First-principles data

According to r²SCAN, Li$_7$TaO$_6$ (R3, No. 146) (-1.2% biaxial strain parallel to (0001)) has a strain energy of 1.607 meV per atom and an average in-plane normal stress (+ tensile, − compressive) of -2.391 GPa.

At the r2SCAN+SOC level, Ti$_2$VAu (P4$_2$/mmc, No. 131) shows a N(E) within ~0.2 eV of E$_F$ of 0.763 states/eV per atom.

According to r²SCAN, PdNi$_3$Si$_4$ (Amm2, No. 38) has a N(E) within ~0.2 eV of E$_F$ of 0.255 states/eV per atom.

At the r2SCAN-L level, NiSnF$_6$ (R$\bar{3}$, No. 148) shows a magnetic moment per atom of 0.25 μB/atom.

According to r²SCAN, MgCd$_2$WO$_6$ (R3, No. 146) (+3% shear deformation between [0001] and [11$\bar{2}$0]) has a calculated lowest direct bandgap of 3.076 eV.

According to HISS+SOC, HgZn$_3$SeTe$_3$ (Pmm2, No. 25) (+1.12% shear deformation between [100] and [010]) has a calculated band-gap energy of 1.41 eV.

At the HSE12+SOC level, BaSr$_3$Bi$_2$O (Immm, No. 71) shows a calculated band-gap energy of 1.04 eV.

At the r²SCAN level, NaGeO$_6$I (P312, No. 149) (-1% biaxial strain parallel to (0001)) shows a calculated band-gap energy of 3.54 eV.

According to GGA-PBEsol, Sc$_2$AgCu (Cmcm, No. 63) (remark: without LO-TO splitting) has a highest Γ-point phonon frequency of 240 cm-1.

According to r²SCAN, AcAg$_2$BSe$_3$S (P1, No. 1) has an average volume per atom of 22.3 Å^3/atom.

According to TPSS, LaAlSe2 (P21/m) has an enthalpy of formation of -1.40 eV/atom.

At the r²SCAN level, Zr2Te (P63/mmc) (remark: without LO-TO splitting) shows a highest Γ-point phonon frequency of 233 cm-1.

At the PET-OMat-S (machine-learned potential) level, Ca$_3$YLu$_2$Ni$_6$ (Cmmm, No. 65) shows a bulk modulus K of 60 GPa.

At the MACE-MPA-0 (machine-learned potential) level, BaAuSiGe$_2$ (I4mm, No. 107) shows a Voigt–Reuss–Hill shear modulus of 26.32 GPa, an isotropic Young's modulus in the Voigt–Reuss–Hill (VRH) scheme of 69.09 GPa, a C$_{11}$ of 92.51 GPa, a C$_{12}$ of 50.38 GPa, a C$_{13}$ of 42.83 GPa and a C$_{33}$ of 95.02 GPa.

At the HSEsol level, MgPtPdSi (F-43m) (remark: without LO-TO splitting) shows a highest Γ-point phonon frequency of 320 cm-1.

According to WC, RbKZn$_2$As$_2$ (P$\bar{3}$m1, No. 164) has an enthalpy of formation of -0.43 eV/atom.